crystal & functional & distance to the nearest Cu atom (at its lowest site) [Å] & height above the clean surface's outermost atom (at its lowest site) [Å] & Bader charge (at its lowest site) [e] & magnitude of its Hirshfeld spin moment (at its lowest site) [μB] \\
\hline
a single Ag adatom on Cu(110) & r2SCAN+rVV10 & 2.56 & 1.38 & -0.06 & 0.00 \\